Compound; Space group; Case; Method; Remark; Result
RuCo2; P-3m1; -; DFT (LDA); -; "density of electronic states g(E) within roughly 0.2 eV on either side of the Fermi level 1.544 states/eV per atom; average v_F 3.130 10⁵ m/s; degree of spin polarisation around E_F -21.22 %; largest local magnetic moment (spin contribution) 1.325 μ_B"
W2MoGe3Si3; I4mm; -; DFT (r2SCAN); -; density of electronic states g(E) within roughly 0.2 eV on either side of the Fermi level 0.118 states/eV per atom
HfTiGe2; Cmmm; on the lattice of HfTiSi2; DFT-PBE; -; "density of electronic states g(E) within roughly 0.2 eV on either side of the Fermi level 0.439 states/eV per atom; average v_F 4.124 10⁵ m/s"
LaY; R-3m; -; DFT-PBEsol; -; "density of electronic states g(E) within roughly 0.2 eV on either side of the Fermi level 1.301 states/eV per atom; average v_F 3.341 10⁵ m/s"
FePtPd₆; P4/mmm; fixed FePtNi₆ cell; DFT-PBE; -; "density of electronic states g(E) within roughly 0.2 eV on either side of the Fermi level 0.945 states/eV per atom; degree of spin polarisation around E_F -5.33 %; largest local magnetic moment (spin contribution) 2.840 μ_B"
W₂RuAl₅; P4/mmm; -; AM05; -; density of electronic states g(E) within roughly 0.2 eV on either side of the Fermi level 0.557 states/eV per atom
D022 vanadium trialuminide; -; -; DFT (LDA); doubtful; density of electronic states g(E) within roughly 0.2 eV on either side of the Fermi level 0.210 states/eV per atom
MoTaCSi; R3m; -; DFT (LDA); -; "density of electronic states g(E) within roughly 0.2 eV on either side of the Fermi level 0.778 states/eV per atom; average v_F 3.852 10⁵ m/s"
Al2Cu; I4/mmm; at 6 GPa; DFT (r2SCAN); -; density of electronic states g(E) within roughly 0.2 eV on either side of the Fermi level 0.349 states/eV per atom
CuPt-ordered In2AsSb; R3m; +1% biaxial strain in the (10-10) plane; DFT-PBEsol; doubtful; density of electronic states g(E) within roughly 0.2 eV on either side of the Fermi level 0.037 states/eV per atom
MoReTe₄; P-6m2; external pressure of 2 GPa; DFT-PBE; -; "density of electronic states g(E) within roughly 0.2 eV on either side of the Fermi level 0.556 states/eV per atom; degree of spin polarisation around E_F 30.12 %"
RhCoPt₂; C2/m; uniaxially strained by -1% along [001]; DFT-PBE; -; "density of electronic states g(E) within roughly 0.2 eV on either side of the Fermi level 1.362 states/eV per atom; average v_F 3.070 10⁵ m/s; degree of spin polarisation around E_F -17.66 %; largest local magnetic moment (spin contribution) 1.988 μ_B"